Simulation summary

## the aqueous equilibrium [In(H2O)6]³⁺ + C2H3N3 ⇌ [In(C2H3N3)(H2O)5]³⁺ + H2O, ligand, in any protonation state: 1,2,3-triazole
PBE0-D3(BJ)/SMD//B3LYP-D4 with no outer waters results
remark: the same calculation in ωB97M-V/SMD missed its lab check; the method's mean absolute error on like measurements is 8.8 log units
log10 of the complex formation constant at 25 °C: 2.6

## p-OSG (SiCOH) with 2 CH3 per 3 Si (cell composition Si27C18O45H54), one Ne atom, saddle-point configuration at one amorphous cell's bottleneck, nearest atom 2.72 Å from the bottleneck center in the gas-free matrix, minimum penetrant–matrix distance Ne–H 2.74 Å
r2SCAN+rVV10 results
remark: the glass is a bond-switching model; the top is approximate, as no saddle converged
ω_harm of the guest (highest mode, fixed host): 40 cm⁻¹

## amorphous InGaZnO4 cooled from the melt at 270 K/ps, O atom (bonded to 1 Ga and 3 Zn; 3.13 Å from the defect) at an O vacancy (charge +2; the missing O was bonded to 2 In and 2 Zn; nearest metals In at 2.2 Å, In at 2.4 Å, Zn at 2.7 Å, Zn at 2.9 Å and Zn at 3.1 Å)
HSE06 on r2SCAN geometries results
remark: such values missed their lab check; a learned potential made the glass
electric quadrupole coupling constant C_Q of the O-17 nucleus: 1.87 MHz

## BaSi2 (P6/mmm), r²SCAN geometry
HSE06 + Boltzmann transport with a constant relaxation time results
remark: the same calculation in r2SCAN missed its lab check on Hall coefficients for a constant mean free path; the lattice has imaginary phonons at 295 K in one or more functionals; so anisotropic that a polycrystal's value can lie far from the mean
ordinary low-field Hall coefficient RH for B ∥ a at 295 K (negative for electrons): -1.02 ×10⁻¹⁰ m³/C
ordinary part of the weak-field Hall coefficient at 295 K for H//c (RH < 0 if electron-like): -1.10 ×10⁻¹⁰ m³/C
ordinary RH at 295 K (low-field limit, directional average, negative if electron-like): -1.05 ×10⁻¹⁰ m³/C